At the PBEsol+U level, TiZr$_{2}$HfS$_{8}$ [P-4m2] shows a cell volume per atom of 19.4 A^3/atom.

At the PET-OMAD-S (machine-learned potential) level, CdAg$_{2}$Sc [Fm-3m] (remark: without LO-TO splitting) shows a highest-frequency Γ mode without LO–TO splitting of 205 cm^-1.

In the lab, PtCo (phase not stated) shows a density of 15.74 g/cm³ (annealed, partially ordered). At the PBEsol level, Bh-ordered PtCo shows a mass per unit volume of 16.11 g/cm^3, an average nearest-neighbor distance of 2.612 angstrom, a lattice constant a of 2.680 angstrom, a unit-cell parameter c of 4.210 angstrom and an avg. NN distance at the Pt site (12 neighbors) of 2.646 angstrom.

At the PBEsol level, TiSi2O6 [C2] shows a theoretical band-gap energy of 4.34 eV.